Within r²SCAN, YSc3Ga4 [P4/mmm, No. 123] is found to have a CIE L* of 81, a CIE 1976 a* coordinate of 0.00, a CIE b* of -1 and a C* of 1.

Within r2SCAN+U shifted to the HSE06 gap, Na2SrCoV2O8 [P2_1/c, No. 14] is found to have a long-wavelength limit of the optical refractive index n_∞ of 1.98, an ε_∞ of 3.93, a RI at 589 nm of 2.04, a Δn(λ → ∞) of 0.009, a birefringence at 589 nm of 0.006 and a V_d of 22.

Within r²SCAN, Zr6Ni16Ga7 [Fm-3m, No. 225] is found to have an electron occupation of the 4d subshell per zirconium atom of 3.0, an occupied Zr 4d band center relative to the Fermi level of -2.31 eV, an electron occupation of the 3d subshell per nickel atom of 8.8, an occupied Ni 3d band center relative to the Fermi level of -2.07 eV, an electron occupation of the 4s subshell per gallium atom of 1.2 and an occupied Ga 4s band center relative to the Fermi level of -7.65 eV.

Within r²SCAN, AlHf4N3 [P6_3/mmc, No. 194] is found to have a CIE L* of 84, a CIE 1976 a* coordinate of -4, a CIE b* of 3 and a C* of 5.

Within r²SCAN, Sr2MoO5 [C2/m, No. 12] is found to have a m*_h,b of 1.4 m_0, a hole mass 13° off the a-axis of 25 m_0 and a hole effective mass at 13° from the normal to the ab plane of 46 m_0.

NiPd3 [Cmcm] was studied in r²SCAN, where its g(E_F) equals 1.20 per eV per atom.

Within r²SCAN, Hf2GaN [P6_3/mmc, No. 194] is found to have a g(E_F) of 0.29 per eV per atom.

Within r²SCAN, rutile-type PdF2 [P42/mnm] is found to have a bulk modulus B of 100 GPa.

BaSrSi [Pnma, No. 62] was studied in r²SCAN, where its NN Sr–Si separation equals 3.23 Å and its NN Ba–Si separation equals 3.39 Å.

Mg2ZrIr [F-43m] was studied in r²SCAN, where its heat of formation equals -0.43 eV atom⁻¹.

Within r2SCAN+rVV10, Rb3Ac3NpS8 [R-3m, No. 166] is found to have an electron occupation of the 5f subshell per neptunium atom of 3.9, a Np 5f-band center vs. VBM (occupied states) of -0.67 eV, an electron occupation of the 3p subshell per sulfur atom of 4.8 and a S 3p-band center vs. VBM (occupied states) of -1.68 eV.

Within r²SCAN, Sc3ZrGa12 [P4/mmm, No. 123] is found to have an imaginary part of the interband dielectric function at 0.5 eV of 68, an imaginary part of the interband dielectric function at 0.75 eV of 24, an imaginary part of the interband dielectric function at 1 eV of 21, an imaginary part of the interband dielectric function at 1.25 eV of 22, an imaginary part of the interband dielectric function at 1.5 eV of 33 and an imaginary part of the interband dielectric function at 2 eV of 32.